Q: What does HSE give for monoclinic Rb4Pd3Ni3S8 (rubidium palladium nickel sulfide) (space group C2)?
A: The calculated largest gap near EF is 2.227 eV and the calculated E_gap (HOMO-LUMO) is 2.227 eV.

Task: estimate the PBEsol+D3 result for trigonal GaAl5Sb6 (gallium aluminum antimonide) (space group P3m1).
Answer: calculated largest gap near EF 0.715 eV and calculated E_gap (HOMO-LUMO) 0.715 eV

Q: What does HSE06@PBE give for a neutral Cl vacancy (3-fold site) in orthorhombic BaCl2 (space group Pnma) (24-atom cell)?
A: The calculated largest gap near EF is 4.807 eV, the calculated E_gap (HOMO-LUMO) is 0.888 eV, the total spin magnetic moment of the cell is 1 μB and the highest spin moment of any atom is 0.019 μB.

Q: What does HSE06@PBE give for Bi substituting for Ge in GeSiN2O (space group Cm) (16.7% Bi)?
A: The calculated largest gap near EF is 2.369 eV, the calculated E_gap (HOMO-LUMO) is 1.115 eV, the total spin magnetic moment of the cell is 1 μB and the highest spin moment of any atom is 0.193 μB.

Task: estimate the GGA-PBE result for scheelite hafnium germanate.
Answer: calculated largest gap near EF 4.098 eV and calculated E_gap (HOMO-LUMO) 4.098 eV

Q: What does HSE06+D3(BJ) give for a neutral Te interstitial in CdHg2SeTe2 (space group P3m1) (24-atom cell)?
A: The calculated largest gap near EF is 1.045 eV and the calculated E_gap (HOMO-LUMO) is 1.045 eV.

Task: estimate the r2SCAN+rVV10 result for orthorhombic ordered W0.25Mo0.75Te2 (space group Imm2).
Answer: calculated largest gap near EF 0.850 eV and calculated E_gap (HOMO-LUMO) 0.850 eV

Task: estimate the PBE+D3(BJ) result for Te replacing S (site 2 of 5) in trigonal S5SeSn3 (space group P3m1) (1 of 20 replaced).
Answer: calculated largest gap near EF 0.732 eV and calculated E_gap (HOMO-LUMO) 0.732 eV